DFT results

crystal; symmetry; theory; result
intermetallic AgIn₂Ga₂; P4/mbm; DFT (r2SCAN); "dNN(Ga–Ga) 2.62 Å; Ag–Ga nearest-neighbor distance 2.71 Å; In–Ga nearest-neighbor distance 2.89 Å"
Na₂SrCdF₆ (sodium strontium cadmium fluoride); P2₁/c; DFT (r2SCAN); "Cd–F nearest-neighbor distance 2.19 Å; Na–F nearest-neighbor distance 2.22 Å; Sr–F nearest-neighbor distance 2.35 Å"
Y4Ag; I4/mmm; DFT (r2SCAN); "Y–Ag nearest-neighbor distance 3.14 Å; dNN(Y–Y) 3.61 Å"
V₂MnB₂ (vanadium manganese boride); Immm; DFT (r2SCAN); "dNN(B–B) 1.74 Å; Mn–B nearest-neighbor distance 2.10 Å; V–B nearest-neighbor distance 2.27 Å"
C₁₀H₁₄MnN₈O₂; P1̄; r2SCAN+rVV10; "C–H nearest-neighbor distance 1.09 Å; C–N nearest-neighbor distance 1.17 Å; C–O nearest-neighbor distance 1.25 Å; Mn–N nearest-neighbor distance 2.17 Å"
P₄Se₃Y₈; C2/m; DFT (r2SCAN); "Y–P nearest-neighbor distance 2.76 Å; Y–Se nearest-neighbor distance 2.84 Å"
C₃₀H₃₄; P1̄; r2SCAN+rVV10; "C–H nearest-neighbor distance 1.08 Å; dNN(C–C) 1.37 Å"
YAgAs₂ (yttrium silver arsenide); P4/nmm; DFT (r2SCAN); "Ag–As nearest-neighbor distance 2.77 Å; dNN(As–As) 2.79 Å; Y–As nearest-neighbor distance 2.96 Å"
intermetallic TiNbV₄; F4̄3m; DFT (r2SCAN); "dNN(V–V) 2.50 Å; Nb–V nearest-neighbor distance 2.94 Å; Ti–V nearest-neighbor distance 2.94 Å"
intermetallic CoRhIr₂; I4̄m2; DFT (r2SCAN); "Co–Ir nearest-neighbor distance 2.66 Å; Co–Rh nearest-neighbor distance 2.66 Å; Rh–Ir nearest-neighbor distance 2.66 Å"
Nb12In3Sb; Pmmm; DFT (r2SCAN); "dNN(Nb–Nb) 2.60 Å; Nb–In nearest-neighbor distance 2.95 Å; Nb–Sb nearest-neighbor distance 2.95 Å"
AlPuF₆ (aluminum plutonium fluoride); Fm3̄m; r2SCAN+U; "Al–F nearest-neighbor distance 1.81 Å; Pu–F nearest-neighbor distance 2.30 Å"
Ba₂CaCu₂HgO₆; P4/mmm; r2SCAN+U; "Cu–O nearest-neighbor distance 1.94 Å; Hg–O nearest-neighbor distance 1.97 Å; Ca–O nearest-neighbor distance 2.48 Å; Ba–O nearest-neighbor distance 2.72 Å"
ScRu2Ga; P4/mmm; DFT (r2SCAN); "Ru–Ga nearest-neighbor distance 2.68 Å; Sc–Ru nearest-neighbor distance 2.68 Å"
Ba2HoO3Cl; P4/nmm; DFT (r2SCAN); "Ho–O nearest-neighbor distance 2.13 Å; Ba–O nearest-neighbor distance 2.51 Å; Ho–Cl nearest-neighbor distance 3.06 Å"
Ti6CoRh; I4/mmm; DFT (r2SCAN); "Ti–Co nearest-neighbor distance 2.64 Å; Ti–Rh nearest-neighbor distance 2.64 Å; dNN(Ti–Ti) 2.82 Å"